DFT results

beta-Si₃N₄ (0001) surface, 6.0 NH₂/nm² + 6.0 NH/nm², reaction N-SiH2(NEt2)* + NH3 → N-SiH2(NH2)* + HNEt2 (co-reactant's ligand exchange; following N-H* + SiH2(NEt2)2 → N-SiH2(NEt2)* + HNEt2; the grafted Si is bonded to one NH of the surface), 1.50 nm² surface cell; ωB97M-V//r²SCAN+rVV10 (remark: r2SCAN+rVV10 missed its lab check on barriers); activation barrier (from the adsorbed state) 1.60 eV; transition-state energy (relative to the separated reactants) 1.31 eV; reverse barrier (from the adsorbed products) 1.49 eV; overall barrier (largest rise from any state to a later one, desorption included) 1.60 eV
α-cristobalite SiO2(101) with 4.9 single silanols per nm², etch step (*CH2)SiF2(CH3) + HCl(g) → *CH3 + SiClF2(CH3)(g) (HCl breaking the last Si-C back bond), 1.63 nm² cell; HSE06-D3(BJ)//r²SCAN+rVV10 (remark: r2SCAN+rVV10 missed its lab check on barriers); activation barrier (from the adsorbed state) 1.86 eV; transition-state energy (relative to the separated reactants) 1.40 eV; reverse barrier (from the adsorbed products) 2.40 eV
amorphous Al₂O₃ with 7.2 OH per 100 Å² of surface, reaction C2H5* + H2 → C2H6 + H* at a full inhibitor layer of iodoethane (bound by EtI + H* → C2H5* + HI; 4.5 per nm²), 1.11 nm² supercell; ωB97M-V//r²SCAN+rVV10 (remark: r2SCAN+rVV10 missed its lab check on layers' densities and losses; one patch of a glass that a learned potential made; the slab has a lower form); activation barrier (from the adsorbed state) 3.89 eV; transition-state energy (relative to the separated reactants) 3.73 eV; reaction energy (from the separated reactants to the separated products) -1.12 eV
otherwise H-covered Si(001)-2×1, calculated in a cell of four dimers, reaction Cl* + H* → HCl(g) (recombinative desorption) at the two atoms of one dimer (Si-Cl and Si-H), 1.18 nm² surface cell; HSE06-D3(BJ)//r²SCAN+rVV10 (remark: r2SCAN+rVV10 missed its lab check on barriers; no saddle was found); activation barrier 3.02 eV